First-principles data

- tetragonal Li₃In [#123]: phonons alone in PBEsol, at 300 K electron MFP at room temperature 7.1 nm
- tetragonal Na₂CaTiO₄ [#121]: r2SCAN magnetic moment 0.0 μ_B/atom